First-principles data

HSE06 run on strontium cadmium tin oxide (SrCdSn₂O₆) in No. 12 finished: magnetic moment = 0.0 μ_B/atom
r²SCAN run on rubidium thallium lead fluoride (Rb₂TlPb₃F₉) in No. 157 finished: magnetic moment = 0.0 μ_B/atom